α-quartz SiO2(0001) with 9.7 geminal silanols per nm², etch step (*O)2SiF2 + HF(g) + NH3(g) → (*O)SiF3 + *OH + NH3(g) (HF breaking the Si-O back bond, with NH3 as the proton's relay), 1.44 nm² cell by HSE06-D3(BJ)//r²SCAN+rVV10 (remark: r2SCAN+rVV10 missed its lab check on barriers; a barrierless path may exist; a higher saddle may lie on the way; the saddle covers only a later part of the step; the saddle covers only part of the step) -> reverse barrier (from the adsorbed products) 0.17 eV